Calculated properties

| formula | theory | remark | log10 of the forward rate constant in s⁻¹ at 200 °C | log10 of the forward rate constant in s⁻¹ at 300 °C | log10 of the forward rate constant in s⁻¹ at 400 °C | log10(k_rev/s⁻¹) at 300 °C, per site at unit coverages |
|---|---|---|---|---|---|---|
| CCHCCC(ads) → CCHCC(ads) + C(ads) on mixed-terminated (Al/Ru) RuAl(110) | harmonic transition-state theory on optB88-vdW//rev-vdW-DF2 | the same calculation in rev-vdW-DF2 missed its lab check on barriers | 1.8 | 3.7 | 5.1 | -0.4 |
| the reaction Hf(HN(CH3)2)(NH2)(Cp)* → Hf(NH2)(Cp)* + HN(CH3)2* on Hf/N-terminated HfN(100) | harmonic transition-state theory on RPBE//rev-vdW-DF2 | - | 13.0 | 13.1 | 13.1 | 5.3 |